DFT results

Task: estimate the dielectric-dependent r2SCAN hybrid on r2SCAN geometries result for substitutional In on the Ga site at the Ga core of a Lomer dislocation in gallium(III) phosphide [F-43m] (Burgers vector 1/2⟨110⟩, line along ⟨110⟩, glide plane (001), core structure: 5/7 ring, one defect per 15.4 Å of line) (remark: the same calculation in r2SCAN missed its lab check in Si; the crystal between the cell's cores is strongly sheared).
Answer: Eb to the dislocation (q = 0, Eb > 0 attractive) 0.53 eV

Q: What does HSE06 on r2SCAN geometries give for F_i at the 30° C-core Shockley partial in the basal plane of silicon carbide [P6_3mc] (4H polytype, Burgers vector 1/3⟨1-100⟩, line along ⟨11-20⟩, glide plane (0001), core structure: glide set, with its core atoms paired along the line, one defect per 12.3 Å of line) (remark: the same calculation in r2SCAN missed its lab check in Si)?
A: The Eb to the dislocation (Eb > 0 attractive), EF − E_VBM = 0.46 eV is 3.33 eV and the Eb to the dislocation (Eb > 0 attractive), EF − E_VBM = 2.39 eV is 3.58 eV.

Task: estimate the HSE06 on r2SCAN geometries result for V on Si's site at the Frank partial of vacancy type in Si [Fd-3m] (Burgers vector 1/3⟨111⟩, line along ⟨110⟩, fault plane (111), core structure: 5/7 ring, with every atom fourfold, one defect per 15.4 Å of line) (remark: the same calculation in r2SCAN missed its lab check).
Answer: Eb to the dislocation (Eb > 0 attractive), EF − E_VBM = 0.17 eV 2.34 eV and Eb to the dislocation (Eb > 0 attractive), EF − E_VBM = 0.92 eV 1.68 eV

Q: What does HSE06 on r2SCAN geometries give for O on P's site at the In core of the perfect 60° dislocation in InP [F-43m] (Burgers vector 1/2⟨110⟩, line along ⟨110⟩, glide plane (111), core structure: glide set, with a 5/7 ring and a single period, one defect per 16.7 Å of line) (remark: the same calculation in r2SCAN missed its lab check in Si; includes the potential of a charged line, which depends on the cell)?
A: The Eb to the dislocation (q = +1, Eb > 0 attractive) is 0.79 eV.

Q: What does dielectric-dependent r2SCAN hybrid on r2SCAN geometries give for Sc substituting for Al at a mixed (a+c) threading dislocation in aluminum nitride [P6_3mc] (Burgers vector 1/3⟨11-23⟩, line along [0001], glide plane (1-100), lowest core structure found, one defect per 10.0 Å of line) (remark: the same calculation in r2SCAN missed its lab check in Si; may not be converged with the cell's size)?
A: The Eb to the dislocation (q = 0, Eb > 0 attractive) is 1.56 eV.

Q: What does dielectric-dependent r2SCAN hybrid on r2SCAN geometries give for titanium replacing germanium at the Shockley partial of 90° character in germanium [Fd-3m] (Burgers vector 1/6⟨112⟩, line along ⟨110⟩, glide plane (111), core structure: glide set, with the double-period reconstruction, one defect per 16.1 Å of line) (remark: the same calculation in r2SCAN missed its lab check in Si; an electronic state is unsure)?
A: The Eb to the dislocation (q = -1, Eb > 0 attractive) is 1.26 eV.

Q: What does HSE06 on r2SCAN geometries give for manganese on the aluminum sublattice at the Al-core 90° Shockley partial dislocation in aluminum arsenide [F-43m] (Burgers vector 1/6⟨112⟩, line along ⟨110⟩, glide plane (111), core structure: glide set, with the double-period reconstruction, one defect per 16.1 Å of line) (remark: the same calculation in r2SCAN missed its lab check in Si; includes the potential of a charged line, which depends on the cell)?
A: The Eb to the dislocation (Eb > 0 attractive), EF − E_VBM = 0.94 eV is 1.03 eV and the Eb to the dislocation (Eb > 0 attractive), EF − E_VBM = 1.68 eV is 0.10 eV.

Task: estimate the r2SCAN result for interstitial Cu at the perfect screw dislocation in gallium(III) arsenide [F-43m] (Burgers vector 1/2⟨110⟩, line along ⟨110⟩, core structure: glide set, reconstructed with a double period, one defect per 16.0 Å of line) (remark: this method missed its lab check in Si; the core shifts or is rebuilt, so it depends on the defects' spacing).
Answer: Eb to the dislocation (q = +1, Eb > 0 attractive) 0.96 eV